yttrium silver silicide (YAgSi) in Pnma, (010) surface plane, 8.3 Å thick | WC (remark: doubtful: it includes the strain energy of another functional's geometry) | surface energy 1.64 J/m²
SrNbIr in P4/nmm, (100) surface, 9.1 Å film | HSE06 | work function 3.19 eV
Sr<sub>5</sub>Ag<sub>3</sub> intermetallic in Fmmm, Ba substitutional on Sr (BaSr) (4-fold site), 1/20 substitution | HSE06 | substitution energy 0.09 eV
SrMg2In9 in P4/mmm | r2SCAN | lattice constant a 4.646 Å | lattice constant c 14.21 Å
lanthanum titanium germanide (LaTiGe) in P4/nmm, (100) surface plane, 8.2 Å thick | HSE12s | density of states within about 0.2 eV of the Fermi level 0.337 states/eV per atom | spin polarisation near the Fermi level -15.63 % | largest spin moment on one atom 1.081 μB
TaW<sub>2</sub>Mo intermetallic in P4/mmm, Nb substitutional on Ta (NbTa), 1/8 substitution | PBEsol | substitution energy 0.15 eV
indium bismuth telluride (In<sub>3</sub>BiTe<sub>4</sub>) in I4/mmm | r2SCAN+SOC | density of states within about 0.4 eV of the Fermi level 0.446 states/eV per atom
CaMg<sub>2</sub>Cu<sub>4</sub> intermetallic in I4/mcm, (100) surface plane, 7.7 Å thick | r2SCAN | work function 3.91 eV
Al<sub>6</sub>Ni<sub>2</sub>AuPt<sub>3</sub>Zr<sub>4</sub>Hf<sub>2</sub> in Cm | r2SCAN | density of states within about 0.4 eV of the Fermi level 0.409 states/eV per atom
Mg<sub>5</sub>Pt<sub>3</sub> intermetallic in I4/mcm, (101) surface plane, 9.4 Å thick | HSE06 | theoretical band gap 0.00 eV
potassium vanadium sulfide (KV<sub>5</sub>S<sub>8</sub>) in C2/m, neutral S-site vacancy (v<sub>S</sub>) (site 1 of 4), 28-atom supercell, elemental reference states | optB88-vdW (remark: doubtful: it includes the strain energy of another functional's geometry) | formation energy 3.40 eV
magnesium cadmium zinc selenide (Mg<sub>2</sub>CdZn<sub>2</sub>Se<sub>5</sub>) in Imm2, (100) surface plane, 8.2 Å thick | r2SCAN | electron affinity 3.57 eV
Rb2LiHgF6 in Fm-3m | r2SCAN | volume 15.1 Å³ per atom
Ti<sub>3</sub>WAl<sub>2</sub> intermetallic in P4/mmm | HSE12s | density of states within about 0.4 eV of the Fermi level 0.455 states/eV per atom
Rh<sub>3</sub>Cu<sub>2</sub>Ag<sub>2</sub> intermetallic in Cmcm | MACE-MPA-0 (machine-learned potential) | transverse speed of sound in a polycrystal 2.215 km/s | elastic Debye temperature 301.2 K
NbCuAl intermetallic in I4mm, (110) surface plane, 8.1 Å thick | r2SCAN | theoretical band gap 0.00 eV
CaAuP in P63/mmc, (11-20) surface, 4.2 Å film | r2SCAN | electron affinity 3.21 eV
Sr<sub>6</sub>SiGeO<sub>2</sub> in Pmn2<sub>1</sub> | MACE-MPA-0 (machine-learned potential) | bulk modulus 49 GPa
Nb2WRuO8 in Cmmm, (010) surface, 6.9 Å film | HSE06 | density of states within about 0.2 eV of the Fermi level 0.360 states/eV per atom
potassium niobium oxide (KNbO<sub>3</sub>) in Amm2, Ge substitutional on Nb (GeNb), 1/8 substitution | MS0 (remark: doubtful) | net spin moment of the cell 1 μB
Ti<sub>2</sub>AgAl<sub>3</sub> intermetallic in P3m1, (11-20) surface plane, 4.4 Å thick | HSE12s | theoretical band gap 0.00 eV
titanium tantalum niobium carbide (Ti<sub>2</sub>TaNbC<sub>4</sub>) in I4/mmm, P substitutional on C (PC) (next to 2 Nb, 2 Ta and 2 Ti), 1/16 substitution | r2SCAN+rVV10+SOC | density of states within about 0.4 eV of the Fermi level 0.279 states/eV per atom
lanthanum chromium aluminum germanide (La<sub>3</sub>CrAl<sub>3</sub>Ge<sub>2</sub>) in P-62m, (10-10) surface plane, 12.4 Å thick | r2SCAN+rVV10 | net magnetic moment 0.42 μB per atom
LaYPt<sub>4</sub>Ni<sub>6</sub> intermetallic in Immm | PET-OMat-S (machine-learned potential) | transverse speed of sound in a polycrystal 2.348 km/s | elastic Debye temperature 310.7 K